Sr2Ca8Mg (C2/m) / r2SCAN / Sr local moment: 0.04 Bohr magnetons
Ti4PtBi2 (I4/mcm) / r2SCAN / Ti local moment: 0.78 Bohr magnetons / Pt local moment: 0.05 Bohr magnetons / Bi local moment: -0.08 Bohr magnetons